{"compound": "monoclinic barium strontium gallium arsenide (Ba2SrGa2As4)", "space_group": "C2/m", "method": "r²SCAN+rVV10", "first-neighbor distance r(Ga–As) [Å]": 2.41, "first-neighbor distance r(Sr–As) [Å]": 3.09, "first-neighbor distance r(Ba–As) [Å]": 3.28}
{"compound": "Sr2Pd2Pt", "space_group": "Immm", "method": "DFT-r2SCAN", "first-neighbor distance r(Pd–Pt) [Å]": 2.71, "first-neighbor distance r(Sr–Pd) [Å]": 3.06}
{"compound": "trigonal Ca-Cu-Al compound Ca2Cu7Al12", "space_group": "P-3", "method": "DFT-r2SCAN", "first-neighbor distance r(Cu–Al) [Å]": 2.48, "first-neighbor distance r(Ca–Cu) [Å]": 3.09}
{"compound": "monoclinic bismuth nickel fluoride (BiNiF5)", "space_group": "C2/c", "method": "r²SCAN+U", "first-neighbor distance r(Ni–F) [Å]": 1.96, "first-neighbor distance r(Bi–F) [Å]": 2.21}
{"compound": "triclinic C16H20Mo6N6O22Zn", "space_group": "P-1", "method": "r²SCAN+rVV10", "first-neighbor distance r(O–H) [Å]": 0.97, "first-neighbor distance r(N–H) [Å]": 1.02, "first-neighbor distance r(C–H) [Å]": 1.08, "first-neighbor distance r(C–N) [Å]": 1.34, "first-neighbor distance r(C–C) [Å]": 1.37, "first-neighbor distance r(Mo–O) [Å]": 1.70}
{"compound": "trigonal lithium zinc fluoride (Li4Zn2F9)", "space_group": "P-3c1", "method": "DFT-r2SCAN", "first-neighbor distance r(Zn–F) [Å]": 1.92, "first-neighbor distance r(Li–F) [Å]": 1.96}
{"compound": "orthorhombic K6Pd3Br4Cl8", "space_group": "Amm2", "method": "r²SCAN+rVV10", "first-neighbor distance r(Pd–Cl) [Å]": 2.31, "first-neighbor distance r(Pd–Br) [Å]": 2.44, "first-neighbor distance r(K–Cl) [Å]": 3.17}
{"compound": "hexagonal Sc-Sn compound Sc5Sn3", "space_group": "P63/mcm", "method": "DFT-r2SCAN", "first-neighbor distance r(Sc–Sn) [Å]": 2.89}
{"compound": "rhombohedral Hg3(BF4)2", "space_group": "R-3m", "method": "r²SCAN+rVV10", "first-neighbor distance r(B–F) [Å]": 1.40, "first-neighbor distance r(Hg–F) [Å]": 2.48, "first-neighbor distance r(Hg–Hg) [Å]": 2.93}
{"compound": "triclinic barium mercury tin bromide (BaHgSn2Br8)", "space_group": "P-1", "method": "r²SCAN+rVV10", "first-neighbor distance r(Hg–Br) [Å]": 2.52, "first-neighbor distance r(Sn–Br) [Å]": 2.75, "first-neighbor distance r(Ba–Br) [Å]": 3.19}
{"compound": "YMnGa4", "space_group": "Cmcm", "method": "DFT-r2SCAN", "first-neighbor distance r(Mn–Ga) [Å]": 2.49, "first-neighbor distance r(Ga–Ga) [Å]": 2.57, "first-neighbor distance r(Y–Ga) [Å]": 2.96}
{"compound": "triclinic silver manganese chloride (Ag4MnCl7)", "space_group": "P1", "method": "r²SCAN+U", "first-neighbor distance r(Mn–Cl) [Å]": 2.52, "first-neighbor distance r(Ag–Cl) [Å]": 2.57}
{"compound": "rhombohedral Ti-Mn-Fe compound Ti2MnFe3", "space_group": "R-3m", "method": "DFT-r2SCAN", "first-neighbor distance r(Fe–Fe) [Å]": 2.40, "first-neighbor distance r(Mn–Fe) [Å]": 2.45, "first-neighbor distance r(Ti–Mn) [Å]": 2.82}
{"compound": "rhombohedral lanthanum silver aluminum germanide (LaAgAl4Ge2)", "space_group": "R-3m", "method": "DFT-r2SCAN", "first-neighbor distance r(Ag–Al) [Å]": 2.58, "first-neighbor distance r(Al–Ge) [Å]": 2.59, "first-neighbor distance r(La–Ge) [Å]": 3.11}
{"compound": "monoclinic C6H12O6", "space_group": "P21", "method": "r²SCAN+rVV10", "first-neighbor distance r(H–O) [Å]": 0.98, "first-neighbor distance r(C–H) [Å]": 1.09}
{"compound": "monoclinic Mg-Rh-Ag compound Mg8Rh2Ag", "space_group": "C2/m", "method": "DFT-r2SCAN", "first-neighbor distance r(Mg–Rh) [Å]": 2.67, "first-neighbor distance r(Mg–Ag) [Å]": 2.82}
{"compound": "monoclinic zirconium bromide (ZrBr4)", "space_group": "P2/c", "method": "r²SCAN+rVV10", "first-neighbor distance r(Zr–Br) [Å]": 2.48}
{"compound": "rhombohedral sodium cadmium rhenium oxide (Na3Cd3ReO8)", "space_group": "R-3m", "method": "DFT-r2SCAN", "first-neighbor distance r(Re–O) [Å]": 1.89, "first-neighbor distance r(Cd–O) [Å]": 2.20, "first-neighbor distance r(Na–O) [Å]": 2.37}
{"compound": "Y3Ni8Ir", "space_group": "R-3m", "method": "DFT-r2SCAN", "first-neighbor distance r(Ni–Ni) [Å]": 2.41, "first-neighbor distance r(Ni–Ir) [Å]": 2.60, "first-neighbor distance r(Y–Ni) [Å]": 2.85}
{"compound": "tetragonal magnesium silicide (Mg5Si3)", "space_group": "P4/ncc", "method": "DFT-r2SCAN", "first-neighbor distance r(Si–Si) [Å]": 2.35, "first-neighbor distance r(Mg–Si) [Å]": 2.69}
{"compound": "monoclinic NaNbO2F2", "space_group": "P21/c", "method": "DFT-r2SCAN", "first-neighbor distance r(Nb–O) [Å]": 1.82, "first-neighbor distance r(Nb–F) [Å]": 2.01, "first-neighbor distance r(Na–F) [Å]": 2.24}
{"compound": "Sr2MnRh3Sn4", "space_group": "P-4m2", "method": "DFT-r2SCAN", "first-neighbor distance r(Rh–Sn) [Å]": 2.66, "first-neighbor distance r(Mn–Sn) [Å]": 2.71, "first-neighbor distance r(Sr–Sn) [Å]": 3.45}
{"compound": "monoclinic BaLaSb2Se6", "space_group": "P21/c", "method": "r²SCAN+rVV10", "first-neighbor distance r(Se–Se) [Å]": 2.46, "first-neighbor distance r(Sb–Se) [Å]": 2.61, "first-neighbor distance r(La–Se) [Å]": 3.05, "first-neighbor distance r(Ba–Se) [Å]": 3.26}
{"compound": "LaWC2", "space_group": "Pnma", "method": "DFT-r2SCAN", "first-neighbor distance r(W–C) [Å]": 1.95, "first-neighbor distance r(La–C) [Å]": 2.59}
{"compound": "monoclinic TlAsI4", "space_group": "C2/c", "method": "r²SCAN+rVV10", "first-neighbor distance r(As–I) [Å]": 2.76, "first-neighbor distance r(Tl–I) [Å]": 3.37}
{"compound": "monoclinic sodium strontium zinc oxide (Na2SrZn2O4)", "space_group": "C2/m", "method": "DFT-r2SCAN", "first-neighbor distance r(Zn–O) [Å]": 1.88, "first-neighbor distance r(Na–O) [Å]": 2.36, "first-neighbor distance r(Sr–O) [Å]": 2.48}
{"compound": "tetragonal barium samarium iron oxide (BaSmFe2O5)", "space_group": "P4/mmm", "method": "r²SCAN+U", "first-neighbor distance r(Fe–O) [Å]": 2.00, "first-neighbor distance r(Sm–O) [Å]": 2.46, "first-neighbor distance r(Ba–O) [Å]": 2.80}
{"compound": "CaPdGaGe2", "space_group": "I-4m2", "method": "DFT-r2SCAN", "first-neighbor distance r(Ge–Ge) [Å]": 2.47, "first-neighbor distance r(Ga–Ge) [Å]": 2.56, "first-neighbor distance r(Pd–Ge) [Å]": 2.56, "first-neighbor distance r(Ca–Ge) [Å]": 3.22}
{"compound": "monoclinic NaGeI3", "space_group": "P21/m", "method": "r²SCAN+rVV10", "first-neighbor distance r(Ge–I) [Å]": 2.88, "first-neighbor distance r(Na–I) [Å]": 3.09}
{"compound": "monoclinic lanthanum osmium nitride (LaOsN3)", "space_group": "P21/c", "method": "DFT-r2SCAN", "first-neighbor distance r(Os–N) [Å]": 1.75, "first-neighbor distance r(La–N) [Å]": 2.50}
{"compound": "RaHg4", "space_group": "I4/mmm", "method": "DFT-r2SCAN", "first-neighbor distance r(Hg–Hg) [Å]": 2.90, "first-neighbor distance r(Ra–Hg) [Å]": 3.61}
{"compound": "Sr4NpN4", "space_group": "C2/m", "method": "r²SCAN+rVV10", "first-neighbor distance r(Np–N) [Å]": 2.00, "first-neighbor distance r(Sr–N) [Å]": 2.52}